Computed values

Task: estimate the r²SCAN ΔSCF result for an In atom (neighbours O at 2.07, 2.14, 2.16, 2.20, 2.28 and 2.60 Å; nearest metal Ga at 2.88 Å; 3.92 Å from the defect) at an O vacancy (charge +2; the missing O was bonded to 1 In, 1 Ga and 1 Zn; nearest metals Zn at 2.2 Å, Ga at 3.0 Å, Zn at 3.4 Å, In at 3.4 Å and Zn at 3.4 Å) in underdense amorphous InGaZnO4 of density 5.24 g/cm³ (remark: not checked against measurements; a learned potential made the glass; the structure isn't a minimum in HSE06; includes a lasting rearrangement of the glass; without the cell's charged background, about 0.2 eV higher per unit of positive charge).
Answer: In 3d XPS binding energy shift vs. the mean over In atoms in the defect-free film 0.34 eV

Q: What does r²SCAN ΔSCF give for an In atom (neighbours O at 2.12, 2.15, 2.17, 2.17, 2.18 and 2.20 Å; nearest metal In at 3.15 Å; 2.85 Å from the defect) at interstitial H (charge +1; as a hydroxyl; nearest metals In at 2.5 Å, In at 2.6 Å, In at 2.7 Å, In at 2.7 Å and In at 2.7 Å) in amorphous In2O3 (remark: not checked against measurements; a learned potential made the glass; without the cell's charged background, about 0.2 eV higher per unit of positive charge)?
A: The In 3d XPS binding energy shift vs. the mean over In atoms in the defect-free film is -0.01 eV.